First-principles data

| Crystal | Symmetry | Theory | Result |
|---|---|---|---|
| CsBSe3 | P21/c | HSE06 | calculated least direct gap 2.76 eV |
| Ba2MnBi2 | Ibam | r2SCAN | calculated least direct gap 0.86 eV |
| α-GeTe | R3m | HSE06 | calculated least direct gap 0.98 eV |
| Ba3PbS | R-3c | PBE | calculated least direct gap 0.22 eV |
| RaS·8H2O | P4 | r2SCAN+rVV10 | calculated least direct gap 3.58 eV |
| CsAuBr4 | C2/c | HSE06 | calculated least direct gap 2.52 eV |
| LiFeSnO4 | Pmc21 | r2SCAN+U | calculated least direct gap 2.72 eV |
| Sc2IrO6 | P312 | r2SCAN | calculated least direct gap 0.58 eV |
| AgBiTeI2 | P3m1 | HSE06 | calculated least direct gap 1.03 eV |
| Na3TiSb2 | Ibam | r2SCAN | calculated least direct gap 0.97 eV |
| SrLu2O4 | P2/m | HSE06 | calculated least direct gap 4.50 eV |
| SrGa2Se4 | Cccm | HSEsol | calculated least direct gap 2.85 eV; density 4.92 g/cm³; energy above competing phases -61 meV/atom |